Simulation summary

r²SCAN predicts that MnRu2Li (space group Fm-3m) (remark: not the ground state; doubtful) has an electronic density of states near the Fermi level (within about 0.2 eV) of 0.958 states/eV per atom, an average band velocity magnitude at EF of 4.067 10⁵ m/s, an electron spin polarization in an energy window around EF of 42.01 %, a G_Hill of 27.57 GPa, a Hill Young's modulus EH of 77.93 GPa and an elastic stiffness constant C11 of 154.1 GPa.

mBEEF predicts that cubic Ti7Co (space group Pm-3) has an electronic density of states near the Fermi level (within about 0.2 eV) of 1.806 states/eV per atom.

r2SCAN+rVV10 gives monoclinic Co2MnNi6 (space group C2/m) an electronic density of states near the Fermi level (within about 0.2 eV) of 0.848 states/eV per atom, an electron spin polarization in an energy window around EF of -68.02 % and a highest spin magnetic moment among all atomic sites of 3.507 Bohr magnetons.

r²SCAN gives tetragonal WMn2Ge (space group P4/mmm) (+2.25% biaxial strain in the (001) plane) an electronic density of states near the Fermi level (within about 0.2 eV) of 0.329 states/eV per atom, an average band velocity magnitude at EF of 3.931 10⁵ m/s, an energy relative to the unstrained structure of 18.26 meV atom⁻¹ and a mean in-plane stress (negative in compression) of 10.18 GPa.

LAK predicts that tetragonal Pb5Bi2OSe (space group P4/mmm) (on the lattice of Ba5Bi2OSe) has an electronic density of states near the Fermi level (within about 0.2 eV) of 0.154 states/eV per atom.

SOGGA predicts that In2Ga3As2Bi3 (space group Imm2) (+0.75% biaxial strain in the (001) plane) has an electronic density of states near the Fermi level (within about 0.2 eV) of 0.114 states/eV per atom.

optB88-vdW gives TaPt6Sn (space group P4/mmm) an electronic density of states near the Fermi level (within about 0.2 eV) of 0.567 states/eV per atom.

HISS predicts that monoclinic NiSb2Se6 (space group C2/m) has an electronic density of states near the Fermi level (within about 0.2 eV) of 0.317 states/eV per atom.

GGA-PBEsol predicts that tetragonal ZrMnPt2 (space group P4/mmm) has an electronic density of states near the Fermi level (within about 0.2 eV) of 0.565 states/eV per atom, an average band velocity magnitude at EF of 4.011 10⁵ m/s, an electron spin polarization in an energy window around EF of -80.68 %, a G_Hill of 99.28 GPa, a Hill Young's modulus EH of 257.1 GPa and an elastic stiffness constant C11 of 293.3 GPa.

TPSS predicts that cubic Ag7Ge (space group Fm-3m) has an electronic density of states near the Fermi level (within about 0.2 eV) of 0.276 states/eV per atom.

N12 predicts that orthorhombic Ti2PtAl3 (space group Cmmm) has an electronic density of states near the Fermi level (within about 0.2 eV) of 0.706 states/eV per atom.

GGA-PBEsol gives monoclinic TiPdZn6 (space group C2/m) (on the lattice of TiPdAu6) an electronic density of states near the Fermi level (within about 0.2 eV) of 0.686 states/eV per atom.

WC predicts that hexagonal AuNiSn (space group P-62m) (+1.6% biaxial strain in the (11-20) plane, other dimensions held) has an electronic density of states near the Fermi level (within about 0.2 eV) of 0.618 states/eV per atom.

HSE12s predicts that monoclinic NiAgCu2 (space group P2/m) has an electronic density of states near the Fermi level (within about 0.2 eV) of 0.276 states/eV per atom and an average band velocity magnitude at EF of 9.365 10⁵ m/s.

GGA-PBEsol predicts that tetragonal NiIn4Ag (space group P4/mmm) (+0.5% biaxial strain in the (001) plane) has an electronic density of states near the Fermi level (within about 0.2 eV) of 0.414 states/eV per atom, an energy relative to the unstrained structure of 0.264 meV atom⁻¹ and a mean in-plane stress (negative in compression) of 0.560 GPa.

r2SCAN+rVV10 gives cubic HfNi4Au (space group F-43m) an electronic density of states near the Fermi level (within about 0.2 eV) of 0.590 states/eV per atom.

r²SCAN predicts that layered perovskite Sr2MoO4 (space group I4/mmm) has an electronic density of states near the Fermi level (within about 0.2 eV) of 0.338 states/eV per atom.

HSE gives tetragonal CoSn4 (space group P4/nbm) (+0.5% biaxial strain in the (001) plane) (remark: doubtful) an electronic density of states near the Fermi level (within about 0.2 eV) of 0.250 states/eV per atom and an energy relative to the unstrained structure of 0.767 meV atom⁻¹.

GGA-PBEsol predicts that Pt4CoAl5 (space group P4/mmm) has an electronic density of states near the Fermi level (within about 0.2 eV) of 0.381 states/eV per atom, an electron spin polarization in an energy window around EF of 1.83 % and a highest spin magnetic moment among all atomic sites of 0.688 Bohr magnetons.

GW (G₀W₀@PBEsol) predicts that tetragonal NbIr (space group P4/mmm) (+2% uniaxial strain along [001]) has an electronic density of states near the Fermi level (within about 0.2 eV) of 0.833 states/eV per atom and an average band velocity magnitude at EF of 6.320 10⁵ m/s.

DFT-LDA gives cubic Mg2Sc6O (space group Fm-3m) an electronic density of states near the Fermi level (within about 0.2 eV) of 1.071 states/eV per atom.

r²SCAN predicts that trigonal Mn6CN2 (space group P-31m) has an electronic density of states near the Fermi level (within about 0.2 eV) of 0.528 states/eV per atom, an electron spin polarization in an energy window around EF of -17.97 % and a highest spin magnetic moment among all atomic sites of 2.539 Bohr magnetons.

DFT-LDA predicts that CaCu4P2 (space group Cmmm) has an electronic density of states near the Fermi level (within about 0.2 eV) of 0.285 states/eV per atom.

GGA-PBEsol gives tetragonal UCd (space group P4/mmm) an electronic density of states near the Fermi level (within about 0.2 eV) of 1.815 states/eV per atom, an average band velocity magnitude at EF of 2.418 10⁵ m/s, an electron spin polarization in an energy window around EF of 33.77 %, a G_Hill of 72.40 GPa, a Hill Young's modulus EH of 170.2 GPa and an elastic stiffness constant C11 of 201.3 GPa.